DFT results

| Formula | Space group | Case | Method | Remark | Result |
|---|---|---|---|---|---|
| Li2AgAlN2 (lithium silver aluminum nitride) | #31 | (100) surface plane, 8.0 Å thick layer | DFT (LDA) | doubtful: it includes the strain energy of another functional's geometry | surface energy 1.13 J/m2 |
| ordered Sr1.5Ca1.5AuZn | #38 | - | DFT-PBEsol | - | density of states within about 0.4 eV of the Fermi level 0.721 states/eV per atom |
| Cs3AgO (cesium silver oxide) | #194 | - | DFT (LDA) | - | mean electron mass 0.57 m_e |
| Fe-Pt-Ni compound Fe2PtNi | #47 | (110) surface plane, 6.3 Å thick layer | DFT-PBEsol | - | density of states within about 0.2 eV of the Fermi level 0.861 states/eV per atom; spin polarisation near the Fermi level -66.97 %; largest spin moment on one atom 2.854 μB |
| ordered SrZr0.5Ti0.5O3(100) slab | #87 | 8.4 Å thick layer | DFT-PBEsol | - | calculated smallest direct gap 2.994 eV |
| PbCaB4C4 | #97 | - | optB88-vdW | - | mean electron mass 0.30 m_e |
| YScAlN3 (yttrium scandium aluminum nitride) | #156 | (11-20) surface plane, 6.4 Å thick layer | DFT-PBE | - | calculated band gap 1.40 eV |
| ordered W0.25Mo0.75Te2 | #25 | neutral Mo-site vacancy (V_Mo) (site 1 of 3), 24 atoms per supercell | rVV10 | - | mean outward shift of the defect site's first shell of neighbours -0.053 Å; largest shift of a host atom 0.077 Å |
| B1 SrO(001) slab | - | 10.4 Å thick layer | DFT-PBEsol | doubtful: it includes the strain energy of another functional's geometry | surface energy 0.60 J/m2 |
| ordered SnS1.5Se0.5 | #10 | Bi dopant on a Se site (Bi_Se), 1 of 4 replaced | PBE+D3 | doubtful | net spin moment of the cell 0.255 μB; largest spin moment on one atom 0.096 μB |
| ordered Sn0.5Si0.25Ge0.25O2 | #71 | - | DFT-HSE06 | - | calculated band gap 3.72 eV |
| TiVP2Te6 | C2 | - | rVV10 | - | volume 29.1 Å³/atom |